Calculated properties

formula & system & method & remark & Fermi-referenced Hf 4f binding energy of the solid minus the vacuum-referenced value for HfF4 gas [eV] \\
\hline
monoclinic HfO2(010) between TiN(001) electrodes with 3.7 more O per nm² & Hf atom (bonded to 5 O at 1.94 to 2.14 Å; 2.0 Å from the defect's centre; 3.2 Å into the monoclinic HfO2(010) from the electrode's outer plane) at an O vacancy (2.0 Å into the monoclinic HfO2(010) from the electrode's outer plane) in a stack & r²SCAN ΔSCF & atoms' shifts narrowly missed their lab check; one small model of the interface; includes a wider rearrangement of the stack; atoms move off their sites; the defect has rebonded away from its first site; the oxide's binding energies are probably too high & -8.55 \\
amorphous HfO2 sandwiched between two Pt(111) electrodes & Hf atom (bonded to 4 O at 1.94 to 2.14 Å and 1 Pt at 2.63 Å; 2.3 Å into the amorphous HfO2 from the electrode's outer plane) in a stack & r²SCAN ΔSCF & atoms' shifts narrowly missed their lab check; one small model of the interface; the stack has a lower, rebuilt form; the oxide's binding energies are probably too high & -9.90 \\